1. Ru (0001), bare, H2O adsorbed on a full inhibitor layer of methoxytrimethylsilane (bound by SiMe3(OMe) → SiC4H11O* + ½ H2; 2.5 per nm²), lateral cell area 1.57 nm², under 10 Pa of gas: transition-state theory on optB88-vdW//r2SCAN+rVV10 (remark: r2SCAN+rVV10 missed its lab check on layers' densities and losses; includes a rearrangement of the surface; some of the layer's molecules broke further as it was packed) log10 θeq of the intact molecule at 250 °C, neglecting reactions -9.3